Simulation summary

ScGaAlN3 (I4mm), -1% biaxial strain in the (001) plane / LDA / orientationally averaged effective hole mass (harmonic average): 0.291 m_0 / ΔE vs. the undeformed cell: 2.390 meV per atom / average in-plane stress (tensile positive): -4.080 GPa
WTa (Cmmm) / PBE+SOC / volume per atom: 17 Å³ per atom
InScYN3 (Pm) / r²SCAN / mean first-shell distance ⟨R⟩ for the In site: 2.362 Å
PbRuSr2O6 (I4/m) / PBE / electronic DOS in a window of about ±0.2 eV centered on the Fermi energy: 0.260 states/eV per atom / electron spin polarization in an energy window around EF: -75.81 % / largest local magnetic moment (spin contribution): 1.205 μB
Al2PBr (R-3m) / PBE / unit-cell edge length a: 3.785 Å / unit-cell edge length c: 20.07 Å / D_calc: 3.298 g cm⁻³ / mean distance to the closest neighbouring atom: 2.654 Å / shortest Al–X distance (X in the first shell): 2.540 Å / largest Al–ligand distance in the first coordination shell: 2.540 Å
VTiCa2O6 (P4/mmm), at 1.5 GPa / PBEsol (remark: doubtful) / total density of states (TDOS) at EF: 0.268 states/eV per atom / largest local magnetic moment (spin contribution): 0.324 μB
MoVTaO8 (Cm), -3% biaxial strain in the (100) plane / r²SCAN / unit-cell edge length a: 20.38 Å / lattice parameter b: 3.630 Å / unit-cell edge length c: 3.825 Å / D_calc: 5.350 g cm⁻³ / mean distance to the closest neighbouring atom: 1.787 Å / shortest Mo–X distance (X in the first shell): 1.716 Å
SnTiSr2O6 (I4/m), +2.4% biaxial strain in the (001) plane / PBEsol / electron effective mass: 0.58 m_0
Mg3Li2Au (P-3m1), +1.5% biaxial strain in the (10-10) plane / PBE+D3 / electronic DOS in a window of about ±0.2 eV centered on the Fermi energy: 0.340 states/eV per atom / ΔE vs. the undeformed cell: 2.225 meV per atom / average in-plane stress (tensile positive): 1.202 GPa
NiRuSi4 (R-3m), at 12 GPa / AM05 / electronic DOS in a window of about ±0.2 eV centered on the Fermi energy: 0.302 states/eV per atom
GeSi9 (Imm2) / PET-OMAD-S (machine-learned potential) / volume per atom: 20 Å³ per atom
zinc-blende InP (F-43m), +3.6% shear strain between [110] and [001] / PBEsol / mean distance to the closest neighbouring atom: 2.529 Å / shortest In–X distance (X in the first shell): 2.529 Å / largest In–ligand distance in the first coordination shell: 2.556 Å
LuScLa2O6 (Pm), +1% uniaxial strain along [001], other dimensions held / PBE / calculated minimum direct band gap: 3.754 eV
Nb2CS2, atomically thin sheet / PBEsol / electronic DOS in a window of about ±0.2 eV centered on the Fermi energy: 0.274 states/eV per atom
CdS (P6_3mc) / PET-OMat-S (machine-learned potential) / bulk modulus B: 54 GPa; vs observed: CdS (wurtzite, P63mc): bulk modulus = 62 GPa (298 K)
GeBiSbTe4 (C2/m), -1% biaxial strain in the (010) plane / PBEsol (remark: doubtful: the average over energy may be far from the value at the Fermi level itself, and can even change the other way) / electronic DOS in a window of about ±0.4 eV centered on the Fermi energy: 0.441 states/eV per atom
Sn2Ge2SeTe3 (Pm) / r²SCAN+rVV10 / lattice parameter b: 4.194 Å / unit-cell edge length c: 11.86 Å / D_calc: 6.011 g cm⁻³ / mean distance to the closest neighbouring atom: 2.724 Å / conventional unit-cell parameter β: 90.69 ° / shortest Se–X distance (X in the first shell): 2.512 Å
NiCu2Al3 (P4/mmm), on the lattice of PtCu2Al3 / PBEsol / electronic DOS in a window of about ±0.2 eV centered on the Fermi energy: 0.281 states/eV per atom
AlNi (R-3m) / revPBE / electronic DOS in a window of about ±0.2 eV centered on the Fermi energy: 0.421 states/eV per atom / ⟨vF⟩: 6.107 10⁵ m/s / relative energy vs. the Amm2 polymorph: 46.58 meV per atom
Pd4GeSn (P-6m2), at 7.5 GPa / PET-MAD-S 1.6 (machine-learned potential) / volume per atom: 15 Å³ per atom
GeTiO3 (R-3), -1% biaxial strain in the (0001) plane / rev-vdW-DF2 / orientationally averaged effective hole mass (harmonic average): 0.599 m_0 / ΔE vs. the undeformed cell: 2.389 meV per atom / average in-plane stress (tensile positive): -2.501 GPa
Sc2SeTe2 (R-3m) / LDA (remark: without LO-TO splitting) / maximum zone-center phonon frequency (no LO-TO splitting): 250 cm^-1
Al2SbPO8 (P222) / LDA (remark: doubtful) / orientationally averaged effective hole mass (harmonic average): 7.779 m_0
SnPbO2, atomically thin sheet / PBEsol / calculated electronic band gap: 2.4 eV
MoW (R3), -1.2% biaxial strain in the (10-10) plane / MACE-MPA-0 (machine-learned potential) / volume per atom: 16 Å³ per atom
PdNi2 (Immm), no spin / PBE / calculated electronic band gap: 0.0 eV
MoW3Se8 (Pmm2) / HSEsol / calculated electronic band gap: 1.3 eV
Ti2La2O7 (Cmc2_1), -2.25% biaxial strain in the (001) plane, other dimensions held / rev-vdW-DF2 / electron effective mass: 1.38 m_0
TiSiO4 (Cmmm) / PBEsol / electron effective mass: 0.82 m_0
KLaSn2O6 (P4/mmm), +6.75% shear strain between [110] and [001] / PBEsol / mean distance to the closest neighbouring atom: 2.177 Å / shortest Sn–X distance (X in the first shell): 2.010 Å / largest Sn–ligand distance in the first coordination shell: 2.072 Å
ZrSi2C3 (P3m1) / r²SCAN+rVV10 / volume per atom: 11 Å³ per atom
MgZnSi2N4 (Pc) / PBE / calculated minimum direct band gap: 3.866 eV